* Ca1 Cu2 Zn2 in I4/mmm, neutral vacant Zn site, 25-atom simulation cell, with respect to the elemental phases: HSE06 (remark: doubtful: it includes the strain energy of another functional's geometry) defect formation energy 0.3 eV
* Ge8 Si1 Sn3 in Pmm2, neutral vacant Sn site (next to 2 Si and 2 Sn), 24-atom simulation cell, with respect to the elemental phases: LDA (remark: doubtful: it includes the strain energy of another functional's geometry) defect formation energy 1.9 eV
* C4 N3 O1 Zr8 in R-3m, neutral vacant C site (site 2 of 2), 32-atom simulation cell, with respect to the elemental phases: PBEsol defect formation energy 1.7 eV
* Rb2MnCl5Br in I4mm, neutral Cl-on-Br antisite, 36-atom cell, from the pure elements: LDA (remark: doubtful: it includes the strain energy of another functional's geometry) defect formation energy -0.2 eV
* cubic Laves phase YbCo2, neutral vacant Yb site, 24-atom supercell, Co-rich conditions: MACE-MPA-0 (machine-learned potential) defect formation energy 1.2 eV
* F6 In1 La1 in Fm-3m, neutral H interstitial defect, 32-atom simulation cell, with respect to the elemental phases: MS1 (remark: doubtful: it includes the strain energy of another functional's geometry) defect formation energy 2.3 eV
* Ba3 Ca1 Fe2 O9 in P-3m1, neutral vacant Fe site, 30-atom simulation cell, with respect to the elemental phases: r2SCAN+rVV10 defect formation energy 10.6 eV
* HfTi6SiC4 in P-6m2, neutral Ti vacancy (site 3 of 3), 48-atom cell, from the pure elements: r2SCAN+SOC (remark: doubtful: it includes the strain energy of another functional's geometry) defect formation energy 7.6 eV
* Bi1 Hf2 In1 Pt2 in I-42d, neutral vacant Hf site, 24-atom simulation cell, with respect to the elemental phases: r2SCAN defect formation energy 3.6 eV
* Cd6SnO8 in Fm-3m, neutral Sn interstitial, 30-atom cell, from the pure elements: PET-MAD-S 1.6 (machine-learned potential) defect formation energy 0.9 eV
* ordered YSc0.5Al0.5N2 in I-4, neutral vacant Al site, 40-atom simulation cell, with respect to the elemental phases: PBEsol defect formation energy 8.9 eV
* H16 Mg7 Ti1 in Fm-3m, neutral vacant Mg site (site 2 of 2), 24-atom simulation cell, with respect to the elemental phases: rMS-RPBEl defect formation energy 2.0 eV
* Au1 Pd1 in C2/m, neutral vacant Au site, 36-atom supercell, Pd-rich conditions: r2SCAN defect formation energy 1.1 eV
* Ca2 Ge2 Pt1 in C2/m, neutral Pt-on-Ge antisite (9-fold site), 30-atom simulation cell, with respect to the elemental phases: MACE-MPA-0 (machine-learned potential) defect formation energy -0.1 eV
* Br1 Sb1 Te1 in C2/m, neutral Te-on-Br antisite, 36-atom simulation cell, with respect to the elemental phases: r2SCAN+D3(BJ) defect formation energy 1.4 eV
* Ag1 In3 in Pm-3m, neutral Ag-on-In antisite (8-fold site), 24-atom supercell, In-rich conditions: r2SCAN (remark: doubtful) defect formation energy -0.1 eV
* Ag3 Au4 Bi1 in Pmma, neutral Au-on-Ag antisite (site 3 of 3), 32-atom simulation cell, with respect to the elemental phases: MACE-MPA-0 (machine-learned potential) (remark: doubtful: the cell, or its vacuum, may be too small for this result) defect formation energy 0.0 eV
* As1 Te2 in P2_1, neutral vacant Te site (site 1 of 4), 36-atom supercell, As-rich conditions: r2SCAN+D3(BJ) defect formation energy 1.2 eV
* ordered Hf0.2Ti0.8C in R-3m, neutral vacant C site (site 3 of 3), 40-atom simulation cell, with respect to the elemental phases: r2SCAN defect formation energy 1.2 eV
* Co1 Ru1 Si2 Sr2 in P-4m2, neutral vacant Si site, 24-atom simulation cell, with respect to the elemental phases: r2SCAN defect formation energy 3.6 eV
* Sc8Ta in I4/mmm, neutral Sc vacancy (next to 11 Sc and 1 Ta), 27-atom cell, Ta-rich: HSE06 (remark: doubtful: it includes the strain energy of another functional's geometry) defect formation energy 2.0 eV
* Pb5 Sn1 Te6 in P2/m, neutral vacant Pb site (site 2 of 3), 24-atom simulation cell, with respect to the elemental phases: PET-OMAD-S (machine-learned potential) defect formation energy 1.4 eV
* Mg1 O6 Y2 Zr1 in P2_1/c, neutral vacant Mg site, 40-atom simulation cell, with respect to the elemental phases: MACE-MPA-0 (machine-learned potential) defect formation energy 7.9 eV
* L21 HfCu2Al, neutral vacant Al site, 32-atom simulation cell, with respect to the elemental phases: HSE06 (remark: doubtful: it includes the strain energy of another functional's geometry) defect formation energy 3.2 eV
* F2 O9 Pb2 Ti4 in C2/m, neutral native Pb interstitial, 34-atom simulation cell, with respect to the elemental phases: SevenNet-0 (machine-learned potential) defect formation energy 3.7 eV
* Mo2 N4 Nb1 Ru1 in P3m1, neutral vacant Nb site, 32-atom simulation cell, with respect to the elemental phases: SG4 defect formation energy 2.9 eV
* Cd1 Mg1 Te6 Zn4 in P3m1, neutral vacant Cd site, 48-atom simulation cell, with respect to the elemental phases: HSE06 (remark: doubtful: it includes the strain energy of another functional's geometry) defect formation energy 3.0 eV
* Ag1 Au1 Ni2 Sn4 in C2/m, neutral Au-on-Ni antisite, 32-atom simulation cell, with respect to the elemental phases: r2SCAN defect formation energy 0.4 eV
* Pt2 S2 Se4 Ti1 in P-3m1, neutral vacant Ti site, 36-atom simulation cell, with respect to the elemental phases: BEEF-vdW (remark: doubtful: it relaxed to a cell whose proportions differ from the given one's by over 8%) defect formation energy 6.6 eV
* ordered Cd0.25Hg0.25Zn0.5Se in Pm, neutral vacant Zn site (site 2 of 2), 32-atom simulation cell, with respect to the elemental phases: r2SCAN+D4+SOC (remark: doubtful: it includes the strain energy of another functional's geometry) defect formation energy 3.4 eV
* Ga12 Ti1 Y3 in P4/mmm, neutral vacant Ga site (site 3 of 5), 32-atom simulation cell, with respect to the elemental phases: PBEsol defect formation energy 1.0 eV
* Pt1 Ta1 Te5 in Cmcm, neutral H interstitial defect, 42-atom simulation cell, with respect to the elemental phases: r2SCAN+D3(BJ) defect formation energy 0.8 eV